First-principles data

| Compound | Symmetry | Case | Functional | Remark | Result | measured |
|---|---|---|---|---|---|---|
| BSF | P21/m | neutral S interstitial, 24-atom cell | r2SCAN+D3(BJ) | - | calculated width of the largest electronic gap close to EF 3.033 eV; calculated ε(lowest unoccupied) − ε(highest occupied) 3.033 eV | - |
| YTeBr | Pmmn | La on the Y site, 1 out of 8 | HSE06+D3(BJ) | - | calculated width of the largest electronic gap close to EF 2.059 eV; calculated ε(lowest unoccupied) − ε(highest occupied) 2.059 eV | - |
| ZnTe | R-3m | neutral Zn vacancy, 28-atom cell | HSE06+D3(BJ) | doubtful: the moment doesn't fit the electron count, so bands are partly filled on this k-mesh | calculated width of the largest electronic gap close to EF 1.712 eV; calculated ε(lowest unoccupied) − ε(highest occupied) 0.000 eV; M_tot per cell 0.750 Bohr magnetons; largest local spin magnetic moment μ_spin 0.111 Bohr magnetons | undoped ZnTe (F-43m): band gap = 2.3 eV (300 K) |
| chalcopyrite CuAlSe2 | I-42d | - | HSE06 | - | calculated width of the largest electronic gap close to EF 2.353 eV; calculated ε(lowest unoccupied) − ε(highest occupied) 2.353 eV | band gap = 2.65 eV (chalcopyrite, 110 K) |